Ba3RhPd (P21/m)
functional: r2SCAN
formation energy: -0.32 eV/atom

Sr4Ag3Bi8 (P-4m2)
functional: r2SCAN+rVV10
formation energy: -0.48 eV/atom

La4Mg7Sn6 (C2/m)
functional: r2SCAN
formation energy: -0.62 eV/atom

Ba2Zn4In3Al (P-4m2)
functional: r2SCAN
formation energy: -0.35 eV/atom

Mg2TeS4 (Fdd2)
functional: r2SCAN
formation energy: -0.87 eV/atom

YMg5Pt2 (Immm)
functional: r2SCAN
formation energy: -0.64 eV/atom

NiScF5 (C2/c)
functional: r2SCAN+U
formation energy: -3.39 eV/atom

AgFe2Br6Cl2 (P-1)
functional: r2SCAN+U+rVV10
formation energy: -0.57 eV/atom

NiNbO4 (C2/m)
functional: r2SCAN+U
formation energy: -2.09 eV/atom

Ba6AsS2I3 (C2/m)
functional: r2SCAN+rVV10
formation energy: -1.96 eV/atom

Cs2KYbBr6 (Fm-3m)
functional: r2SCAN+rVV10
formation energy: -2.00 eV/atom

V4Ru5In (P4/mmm)
functional: r2SCAN
formation energy: -0.31 eV/atom

CsRb3K2I6 (C2/m)
functional: r2SCAN+rVV10
formation energy: -1.71 eV/atom

RbKOsCl6 (P312)
functional: r2SCAN+rVV10
formation energy: -1.38 eV/atom

La5IrIn2 (Pbam)
functional: r2SCAN
formation energy: -0.62 eV/atom

benzenesulfonamide (Pc)
functional: r2SCAN+rVV10
formation energy: -0.26 eV/atom